First-principles data

With HSE06, we obtain for an I substitutional on Te in monoclinic arsenic telluride (Wyckoff position 4i, 3-fold coordinated by As, average bond length 2.82 Å) a distance from the I atom to its nearest neighbour, As (charge +1) of 2.66 Å, a displacement of the I atom from the lattice site (charge +1) of 0.09 Å, a distance from the I atom to its nearest neighbour, As (charge -1) of 3.04 Å and a displacement of the I atom from the lattice site (charge -1) of 0.10 Å.